Computed values

crystal  symmetry  system  theory  remark  result
fluorinated m-HfO2(-111) slab with F coverage of 18.3 nm⁻²  -  one impact of a neutral 50 eV Kr atom, 0° incidence, line of flight 1.14 Å from F located 1.0 Å above the top and 1.30 Å from Hf located 0.5 Å under the top, surface temperature 0 K  r2SCAN molecular dynamics  one trajectory, not a mean  peak recoil kinetic energy of any single F atom in the slab 7.30 eV
amorphous In-Ga oxide (In:Ga = 1:5)  -  O atom (bonded to 3 Ga; 3.08 Å from the defect) at interstitial H (charge -1; as a hydroxyl; nearest metals Ga at 2.2 Å, Ga at 2.3 Å, Ga at 2.3 Å, Ga at 2.6 Å and Ga at 2.7 Å)  HSE06 on r2SCAN geometries  such values missed their lab check; a learned potential made the glass; metals trap two of the electrons, and in HSE06 such forms are almost never as stable as charge +1; includes a lasting rearrangement of the glass  oxygen-17 quadrupolar coupling C_Q 4.31 MHz
solid Re(C5HMe4)O3 (C5HMe4 has SMILES Cc1c(C)c(C)[cH-]c1C)  -  molecular crystal, space group P21/c  rev-vdW-DF2  this method missed its lab check on differences between like compounds; probably too high, as the crystal has no thermal expansion or disorder  ΔS_sub(298 K, 1 bar) 220 J/(mol K)
monoclinic ZrO2  P21/c  C on O's site next to Y on Zr's site, charge +3, at a 3-fold site of O, C1 symmetry, local vibrational mode: the 2nd highest of 3, mainly a stretch of O-C  HSE06 at r2SCAN's lattice  its lab check passed, but had no case like this  ω_harm 1238 1/cm
wurtzite ZnO  P63mc  Ag_Zn–Ga_Zn pair, charge +1, spin 1/2, about C1 symmetry, nucleus: O with 3 Zn at 1.93 to 1.99 Å and 1 Ag at 2.08 Å, 2.08 Å from the atom with the most spin  PBEsol on HSE06 geometries  -  Fermi contact hyperfine coupling a_iso of ¹⁷O -10.3 MHz; ¹⁷O anisotropic hfi parameter (A∥ − a)/2 -21.1 MHz; ¹⁷O quadrupole coupling constant -1.59 MHz; net unpaired spin inside the atomic Voronoi polyhedron 0.133 electrons
an adatom of Al on free-standing monolayer GaTe  -  -  r2SCAN+rVV10  the same atoms are lower as another defect; not checked against measurements  binding energy of the free neutral atom to the sheet (positive if bound) 1.09 eV
Rh(NH2)F5 + NH3 → Rh(NH2)2F4 + HF protolysis transition state in the gas phase  -  doublet-state reaction  ωB97X-D3(BJ)  -  incipient H–F bond distance 1.07 Å; Mayer bond order (MBO) of the H–F bond being formed 0.61
Al(Me-amd)(CH3) adsorbed on Al/Cu-terminated θ-CuAl2(101)  -  Me-amd: N,N'-dimethylacetamidinate  optB88-vdW//rev-vdW-DF2  the same calculation in rev-vdW-DF2 missed its lab check  E_f (vs. Al(s), CH4(g), NH3(g), H2(g)) 2.48 eV
layered hexagonal (held flat) AlN with Ca on 16.7% of the cation sites and Zr on 16.7% of the cation sites  -  clamped to the wurtzite phase's (0001) plane at -1% biaxial strain, one quasi-random Al32Ca8Zr8N48 cell  PBEsol  not checked against measurements  a-axis lattice constant 3.277 Å; c-axis lattice constant 4.686 Å
rock-salt TaC  Fm-3m  vacancy-assisted diffusion of substitutional Cu on Ta sites, path: the lowest for long-range travel  r2SCAN  not checked against measurements  migration energy barrier 3.99 eV
one Xe atom on free-standing monolayer h-BN with a triangular 16-atom hole (ten B and six N) whose 12 rim atoms are replaced by O  -  the relaxed defect's two sides differ, and one is called the upper  HSE06-D3(BJ) on r2SCAN+rVV10 geometries  r2SCAN+rVV10 missed its lab check on the few such cases measured  upper-side physisorption energy E_ads, negative for binding -0.165 eV
Si0.5Ge0.5(100)-(2×1), with one Cl on each dimer atom  -  etch step (*Ge)2GeCl2 → the surface without it + GeCl2(g) (GeCl2 leaving; once the site has reacted with 1 HCl), at the Ge that starts bonded to Cl at 2.17, Cl at 2.18, Ge at 2.45 and Ge at 2.46 Å, whose 2.45 Å bond breaks, whose 2.46 Å bond breaks, 1.22 nm² cell  transition-state theory on HSE06-D3(BJ)//r2SCAN+rVV10  r2SCAN+rVV10 missed its lab check on barriers; includes the strain of a crowded layer; one random arrangement of the alloy; the products lie above the transition state  log10(k/s⁻¹) for barrier crossing at 25 °C -13.5; log10(k/s⁻¹) for barrier crossing at 250 °C -1.4; log10(k/s⁻¹) for barrier crossing at 600 °C 5.0
HfSiO4  I41/amd  La on Hf's site next to a vacancy of O, charge 0, spin 1/2, about Cs symmetry, nucleus: La with 7 O at 2.30 to 2.46 Å, part of the defect, 3.57 Å from the atom with the most spin  PBEsol on HSE06 geometries  this charge is never the stable one  net unpaired spin inside the atomic Voronoi polyhedron 0.081 electrons
aqueous equilibrium [Ge(OH)5]⁻ + C2H4O3 ⇌ [Ge(C2H2O3)(OH)3]⁻ + 2 H2O  -  ligand, in any protonation state: glycolate  LC-ωPBE-D3(BJ)/SMD//B3LYP-D4 with no outer waters  not checked against measurements, and ωB97M-V/SMD's mean absolute error on binding constants is 9.3 log units  log K at 25 °C 12.3
amorphous Ga-Zn-O with Ga:Zn = 2:1  -  O atom (bonded to 3 Ga; to 4 Ga without the defect; 2.69 Å from the defect) at interstitial H (charge +1; as a hydroxyl; nearest metals Ga at 2.4 Å, Ga at 2.6 Å, Zn at 2.6 Å, Ga at 2.6 Å and Zn at 3.2 Å)  r2SCAN  not checked against measurements; a learned potential made the glass; without the cell's charged background, about 0.2 eV higher per unit of positive charge; with the core hole its sign may differ  O 1s binding energy shift without final-state effects, relative to the O average in the defect-free film 0.11 eV; initial-state oxygen 1s core-electron binding energy minus that of the same atom without the defect -0.11 eV
the reaction 8/3 CoAl(s) + Co(tmeda)Cl2(g) → 2 AlN(s) + 11/3 Co(s) + 2 C(s) + 1/3 [AlCl3]2(g) + 4 CH4(g)  -  tmeda: tetramethylethylenediamine  optB88-vdW//rev-vdW-DF2  this method missed its lab check, putting depositions too far uphill  reaction energy without zero-point or thermal corrections -7.35 eV; free energy of reaction, ΔGr, at 200 °C and a partial pressure of 1 bar for each gas -9.86 eV; free energy of reaction, ΔGr, at 300 °C and a partial pressure of 1 bar for each gas -10.29 eV; free energy of reaction, ΔGr, at 400 °C and a partial pressure of 1 bar for each gas -10.71 eV
short-circuited Mo(110)/Pca2_1-HfO2(001)/Mo(110) heterostructure  -  8 cation planes thick, bcc Mo strained to fit the film, abrupt single-domain model, polarization counted from cubic fluorite, with 1/2 N added for each outermost cation at its top interface  LDA on r2SCAN+rVV10 geometries  not checked against measurements; such voltages were far off in lab checks, mostly with the wrong sign  built-in potential at zero displacement field (top minus bottom electron barrier) -0.20 V
W  Pm-3n  S trapped at a vacancy, the lowest of the inequivalent W sites, vacancies in equilibrium, under 1 bar each of H2S and H2, if no compound forms  PBEsol on rescaled r2SCAN geometries  not checked against measurements  log10 of the equilibrium concentration of dissolved S in atoms per host atom at 100 °C -26.6; log10 of the equilibrium concentration of dissolved S in atoms per host atom at 400 °C -15.6; log10 of the equilibrium concentration of dissolved S in atoms per host atom at 800 °C -10.4
SiO2 on pseudomorphic Si0.5Ge0.5(001) with the in-plane lattice constant of Si  -  Si dangling bond (backed by two Si and one Ge, a centre of the Pb family) near the interface, 0.9 Å into the Si0.5Ge0.5 from interface 1, total charge 0, reaction: Si• + HF → Si-F + H  LC-ωPBE + transition-state theory with a kT/h prefactor  one path at one site in one model; the released atom ends up bonded, not free; an end point may not be fully relaxed; more than one step, with one saddle converged; not checked against measurements  log10 kf (kf in s⁻¹, ZPE-corrected) at 125 °C -2.0; log10 kf (kf in s⁻¹, ZPE-corrected) at 400 °C 4.3
amorphous In-Ga-Zn-O (In:Ga:Zn = 3:1:1)  -  O atom (bonded to 3 In; to 4 In without the defect; 3.42 Å from the defect) at an O vacancy (charge +2; the missing O was bonded to 4 In; nearest metals In at 2.2 Å, In at 2.6 Å, In at 2.7 Å, In at 3.1 Å and In at 3.6 Å)  HSE06 on r2SCAN geometries  such values missed their lab check; a learned potential made the glass  oxygen-17 quadrupolar coupling C_Q -4.01 MHz
bare Rh(111) substrate  -  ordered monolayer of the phosphonic acid C6H7O3P (R-PO(OH)2 → RPO3H* + ½ H2, R = phenyl), packing density 4.6 molecules/nm², 2 per supercell  r2SCAN+rVV10 on rev-vdW-DF2 geometries  this kind of calculation missed its lab check; such changes were mostly too negative  work function shift relative to the uncoated surface -2.31 eV
a regular As-As bond with added 2 F near the interface of Al2O3 on As-terminated In0.5Ga0.5As(001)  -  1.2 Å into the In0.5Ga0.5As from interface 1, the upper As-terminated (001) face of In0.5Ga0.5As against Al2O3  r2SCAN  one site in one model; shallow levels aren't counted; the passivant doesn't stay bonded at the defect; the defect moves or rebonds away from this site; includes a wider rearrangement of the stack  charge state with the lowest formation energy at every Fermi level in the In0.5Ga0.5As gap 0.00 e
(Y, Mo) co-doped monoclinic ZrO2 (P21/c) with 6.25% Y and 3.12% Mo on the cation sites  -  zero stress, one Zr29Y2MoO64 special quasirandom structure (SQS)  HSE06 on r2SCAN+rVV10 geometries  not checked against measurements  highest occupied level relative to that of the polar Pca2_1 phase, aligned at the anions -0.01 eV; CBM position referenced to the CBM of the polar Pca21 phase, using anion alignment -0.08 eV
alpha-Al2O3  R-3c  Ca_Al–Si_Al pair, charge -1, spin 1/2, about C1 symmetry, nucleus: O with 3 Al at 1.80 to 1.94 Å, 2.36 Å from the atom with the most spin  HSE06  this charge is never the stable one  Fermi contact hyperfine coupling a_iso of ¹⁷O -105 MHz; ¹⁷O anisotropic hfi parameter (A∥ − a)/2 -11.8 MHz; ¹⁷O quadrupole coupling constant 2.29 MHz; asymmetry parameter of the electric-field-gradient (EFG) tensor 0.75; net unpaired spin inside the atomic Voronoi polyhedron 0.088 electrons; net s-electron spin within the atom's projector augmented-wave sphere 0.011 electrons
the aqueous cleavage of the Zr-O bond of Zr(OH)3-OZr(OH)3 (a cluster model of ZrO2) by water  -  2 further explicit waters, in pure water, hydrolysis  r2SCAN-D4/SMD//B3LYP-D4  this method missed its lab check; in ωB97M-V/SMD it lies below a neighboring minimum, so is no barrier from that side; includes the metal's uptake of water; the metal may hold too few waters; forms with a further bridge, which can be much lower, were left out  Gibbs energy of the activated complex for zirconium–oxygen bond rupture minus that of the isolated reactants at 25 °C -16.2 kJ/mol
the reaction Zn(C2H5)* → Zn* + C2H5* on Pt(111)  -  -  optB88-vdW//rev-vdW-DF2  this method puts whole depositions too far uphill  ΔrE for separately adsorbed species -0.32 eV
amorphous In-Ga-Zn-O (In:Ga:Zn = 2:3:1)  -  In atom (bonded to 6 O; 2.33 Å from the defect) at an O vacancy with one H 5.5 Å away (charge +1; as H on metal; the missing O was bonded to 1 In and 2 Ga; the metals nearest to the vacant site are Ga at 1.8 Å, Ga at 2.1 Å, In at 2.3 Å, Ga at 2.8 Å and Ga at 3.3 Å)  r2SCAN  not checked against measurements; a learned potential made the glass; without the cell's charged background, about 0.2 eV higher per unit of positive charge; with the core hole its sign may differ  In 1s binding energy shift without final-state effects, relative to the In average in the defect-free film -0.11 eV; initial-state indium 1s core-electron binding energy minus that of the same atom without the defect 0.18 eV
amorphous In-Ga-O with In:Ga = 1:2  -  O atom (bonded to 1 In and 3 Ga; to 3 Ga without the defect; 2.55 Å from the defect) at an O vacancy (charge 0; the missing O was bonded to 1 In and 2 Ga; nearest metals Ga at 1.6 Å, In at 1.7 Å, Ga at 1.9 Å, Ga at 3.0 Å and Ga at 3.4 Å)  r2SCAN  not checked against measurements; a learned potential made the glass; with the core hole its sign may differ  O 1s binding energy shift without final-state effects, relative to the O average in the defect-free film 1.26 eV; initial-state oxygen 1s core-electron binding energy minus that of the same atom without the defect 0.51 eV
V_O in a-Ga-Zn-O (Ga:Zn = 1:2)  -  EF at the CBM, referenced to ½O2  HISS  a learned potential made the glass; not checked against measurements  formation energy standard deviation among defect sites, charge +2 0.67 eV
BeSe  F-43m  (100) cleavage, cleaved between atomic layers 1.29 Å apart, one surface Se-terminated and the other Be-terminated  r2SCAN  -  cleavage stress σ at an opening of 1.05 Å (unrelaxed) 32.2 GPa; cleavage stress σ at an opening of 1.4 Å (unrelaxed) 24.7 GPa; cleavage stress σ at an opening of 1.9 Å (unrelaxed) 11.6 GPa; cleavage stress σ at an opening of 2.6 Å (unrelaxed) 3.03 GPa; cleavage stress σ at an opening of 3.6 Å (unrelaxed) 0.73 GPa
reaction 2 Ni(acac)2(g) + 14 Al(CH3)2Cl(g) + 13/2 H2(g) → Ni2Al3(s) + 4 Al(acac)(CH3)2(g) + 7 Al(CH3)Cl2(g) + 13 CH4(g)  -  acac: acetylacetonate  RPBE//rev-vdW-DF2  this method missed its lab check, putting depositions too far uphill  reaction energy without zero-point or thermal corrections -18.98 eV; free energy of reaction, ΔGr, at 200 °C and a partial pressure of 1 bar for each gas -16.99 eV; free energy of reaction, ΔGr, at 300 °C and a partial pressure of 1 bar for each gas -16.79 eV; free energy of reaction, ΔGr, at 400 °C and a partial pressure of 1 bar for each gas -16.58 eV
β-Ga2O3  C2/m  Fe on Ga's site next to Ge on Ga's site, charge 0, spin 2, on the Ga site with 4 O at a mean 1.84 Å and the Ga site with 6 O at a mean 2.00 Å, about C1 symmetry, nucleus: O with 3 Ga at 1.84 to 2.02 Å and 1 Fe at 2.19 Å, 2.19 Å from the atom with the most spin  HSE06  the sign means little, as η is near 1  ¹⁷O quadrupole coupling constant 3.37 MHz; asymmetry parameter of the electric-field-gradient (EFG) tensor 0.94